Calculated properties

r²SCAN ΔSCF on r²SCAN+rVV10 geometries predicts that a C atom (bonded to 3 H and C; one of 6 alike) of intact adsorbed 2,2,6,6-tetramethyl-3,5-heptanedione (enol) on bare Cu(111) (coverage 0.67 per nm²) (remark: not checked against measurements) has a core-level C 1s binding-energy shift (relative to C bonded to 3 H and C in gaseous Hthd, a mean over 6 such atoms, after adding the adsorbate-free surface's work function) of -0.82 eV, an initial-state part of the C 1s shift (relative to C bonded to 3 H and C in gaseous Hthd, a mean over 6 such atoms, after adding the adsorbate-free surface's work function) of 0.98 eV and a final-state (screening) part of the C 1s shift (relative to C bonded to 3 H and C in gaseous Hthd, a mean over 6 such atoms, after adding the adsorbate-free surface's work function) of -1.80 eV.
r²SCAN on HSE06 geometries gives a nearest-neighbor Sr_Zr–V_O pair in m-ZrO2 (charge +1, spin 1/2, on the O site with 3 Zr at a mean 2.09 Å, about C1 symmetry, nucleus: Zr with 7 O at 2.03 to 2.26 Å, 2.17 Å from the atom with the most spin) (remark: this charge is never the stable one; the isotropic part is numerically unsure by about 3 MHz; the isotropic part lacks core polarization; in a test radical the isotropic part was over 25% off the all-electron value) an a_iso(⁹¹Zr) of -0.45 MHz.
LAK on r²SCAN geometries gives an O atom (bonded to 2 In and 2 Zn; 3.18 Å from the defect) at interstitial H (charge -1; as a hydroxyl; nearest metals Zn at 2.5 Å, Ga at 2.7 Å, In at 2.7 Å, Zn at 2.7 Å and In at 2.9 Å) in amorphous In-Ga-Zn oxide (In:Ga:Zn = 3:1:1) (remark: such values missed their lab check; a learned potential made the glass; it may ionize in a larger cell; metals trap two of the electrons, and in HSE06 such forms are almost never as stable as charge +1; the sign means little, as η is near 1) a ¹⁷O quadrupolar coupling constant C_Q of -1.37 MHz.
r²SCAN+rVV10 predicts that the reaction Se-Se + H2S → Se-SH + H-Se of one molecule with one Se-Se bond in amorphous phase of GeSe2 (at one 2.36 Å bond picked as typical, with the attacked Se bonded to 1 Se and 1 Ge, and the leaving Se to 1 Ge and 1 Se at an angle of 98° to the bond) (remark: a learned potential made the glass) has a ΔZPE of the pre-reaction complex (vs. free molecule + bare glass) of 0.06 eV and a change in zero-point energy on reaction (from the free molecule and the empty glass) of 0.05 eV.
r²SCAN gives Ni at the coincidence interface of Ru(0001) with N-terminated WC-type TaN(0001) (one solute atom per 1.01 nm², matched at 16:13 surface cells, rotated by 13.9°, TaN strained by 2.2% and 2.2%) (remark: this method missed its lab check; an idealized interface, with no sites tried inside the TaN; the fracture surfaces are metastable) a free-surface minus interface segregation energy per solute atom (Rice-Wang, negative = embrittling), with the solute on the Ru fracture surface of 0.16 eV and a W_sep(segregated) − W_sep(clean), solute on the Ru free surface of 0.03 J m-2.
r²SCAN+rVV10 predicts that Ti_W in free-standing monolayer 2H-WS2 under 2% biaxial tensile strain (remark: a lower bound, as the guest's own compounds aren't counted; not checked against measurements) has a defect formation energy in the neutral charge state, W-rich limit, hcp Ti reference of -0.91 eV and a defect formation energy in the neutral charge state, S-rich limit, hcp Ti reference of -3.42 eV.
HSE06 ΔSCF on r²SCAN+rVV10 geometries gives a surface Hf atom (bonded to 6 O, and to O of the adsorbate; 1.1 Å below the adsorbate-free surface's top heavy atom) beside intact adsorbed HCOOH on hydroxylated monoclinic HfO2 (001) facet with 7.6 μ-OH groups per nm² (coverage 0.95 per nm²) (remark: its lab check passed, but had no case like this; its calibration, in a metal, may not carry over; at best metastable, as a reacted form is lower; less sure for a transition metal in a compound) a Hf 4f7/2 BE (vs. E_vac of the adsorbate-free surface, one-point calibration to experiment) of 21.49 eV.
HSE06 on r²SCAN geometries predicts that Ge interstitial in a-Zr2Al2O7 (Fermi level at mid-gap) (remark: not checked against measurements; a learned potential made the glass) has an equilibrium charge state of 4 e.
RPBE on r²SCAN geometries predicts that Os diffusion by exchange with a vacancy in Ti3SiC2 [P63/mmc, #194] (on Si's site, paired with a vacancy of Si) (remark: not checked against measurements; activation energies built on it missed their lab check) has a migration barrier within the (001) plane of 0.73 eV and an energy of the highest solute–vacancy exchange transition state above the lowest-energy solute–vacancy pair of 0.66 eV.
r²SCAN-D4//ωB97X-D3(BJ) gives an intermediate in the gas-phase protonolysis reaction PtF6 + CH3SH → Pt(CH3S)F5 + HF (triplet, whose only reacting bonds are the old Pt-F and the new H-F) (remark: not checked against measurements; strong spin-orbit coupling is left out) a ΔH_298 with respect to the isolated reactants of -172.2 kJ/mol.
harmonic transition-state theory on RPBE//rev-vdW-DF2 predicts that CH3CH2OH(ads) → CH3CHOH(ads) + H(ads) on MeCp-covered Ir(111) (1.9 MeCp/nm²) (1.61 nm² cell) has a log10 of the reverse rate coefficient in s⁻¹ per surface site at 300 °C, for unit coverages of the reacting species of 8.2.
ωB97M-V//ωB97X-D3(BJ) predicts that the reactant complex of the gas-phase abstraction Ni(tmeda)Cl2 + Cl → Ni(CH3N(CH3)CH2CHN(CH3)CH3)Cl2 + HCl (doublet; tmeda: tetramethylethylenediamine) (remark: not checked against measurements; spin-contaminated) has a ΔH_298 with respect to the isolated reactants of -76.6 kJ/mol.